DFT results

At the r²SCAN+U level, monoclinic V$_{3}$O$_{5}$F$_{3}$ (Cc) shows an elastic constant C$_{46}$ of -5.9 GPa. At the r2SCAN level, hexagonal Ti$_{6}$ZnSb$_{2}$ (P$\bar{6}$2m) shows an elastic constant C$_{11}$ of 220 GPa, an elastic constant C$_{12}$ of 89.9 GPa, an elastic constant C$_{13}$ of 84.3 GPa, an elastic constant C$_{33}$ of 157 GPa and an elastic constant C$_{44}$ of 74.1 GPa. At the r2SCAN level, rhombohedral Tl$_{2}$PbMo$_{2}$O$_{8}$ (R$\bar{3}$m) (remark: elastically unstable) shows an elastic constant C$_{11}$ of 52.7 GPa, an elastic constant C$_{12}$ of 32.9 GPa, an elastic constant C$_{13}$ of 32.5 GPa, an elastic constant C$_{33}$ of 82.8 GPa, an elastic constant C$_{44}$ of 0.0 GPa and an elastic constant C$_{14}$ of 5.0 GPa. At the r2SCAN level, Ba4CuAg3 (Pmm2) shows an elastic constant C$_{44}$ of 14.5 GPa, an elastic constant C$_{55}$ of 12.4 GPa and an elastic constant C$_{66}$ of 11.9 GPa.